Q: What does r²SCAN+U give for orthorhombic La3VO6 (space group Cmc2_1)?
A: The ρ_calc is 5.85 g/cm³ and the decomposition energy (negative if stable) is 64 meV per atom.

Q: What does DFT-r2SCAN give for monoclinic MgZn3O4 (space group Cm)?
A: The ρ_calc is 4.99 g/cm³, the decomposition energy (negative if stable) is 25 meV per atom and the cohesive energy per atom is 4.11 eV atom⁻¹.

Q: What does DFT-r2SCAN give for Zr2Ge (space group I4/mcm)?
A: The ρ_calc is 7.05 g/cm³, the decomposition energy (negative if stable) is -25 meV per atom, the cohesive energy per atom is 5.89 eV atom⁻¹ and the N(E_F) is 0.45 per eV per atom.

Task: estimate the DFT-r2SCAN result for orthorhombic Sr2Ga3 (space group Immm).
Answer: ρ_calc 4.90 g/cm³, decomposition energy (negative if stable) 131 meV per atom, cohesive energy per atom 2.85 eV atom⁻¹ and N(E_F) 0.54 per eV per atom

Q: What does r²SCAN+rVV10 give for orthorhombic lanthanum monogermanide (space group Pnma) (without spin polarization)?
A: The ρ_calc is 6.59 g/cm³, the cohesive energy per atom is 5.08 eV atom⁻¹ and the N(E_F) is 0.785 per eV per atom.

Task: estimate the DFT-r2SCAN result for hexagonal ZrNbGa (space group P6_3/mmc).
Answer: ρ_calc 7.67 g/cm³, decomposition energy (negative if stable) 60 meV per atom, cohesive energy per atom 5.44 eV atom⁻¹ and N(E_F) 0.42 per eV per atom

Task: estimate the DFT-r2SCAN result for NaC6H3O4N2·2H2O (space group P-1).
Answer: ρ_calc 1.69 g/cm³, decomposition energy (negative if stable) 164 meV per atom and cohesive energy per atom 4.80 eV atom⁻¹

Task: estimate the r²SCAN+U result for Li2Mn3TiO8 (space group C2/m).
Answer: ρ_calc 4.07 g/cm³ and decomposition energy (negative if stable) 18 meV per atom